First-principles data

| Crystal | Space group | System | Functional | Generalized coordinate change ΔQ, charge states +1/0 [amu^½ Å] | Largest atomic displacement between the +1 and 0 charge states [Å] |
|---|---|---|---|---|---|
| 4H-silicon carbide | P6$_3$mc | Mg-on-Si substitution (Mg$_{\mathrm{Si}}$), Si(k) site, total magnetization 3 μ_B (q = +1) and 2 μ_B (q = 0) | HSE06 | 0.73 | 0.05 |